Computed values

Q: What does DFT-PBEsol give for Nb7Co6 in R-3m?
A: The cell volume per atom is 13.8 Å3/atom.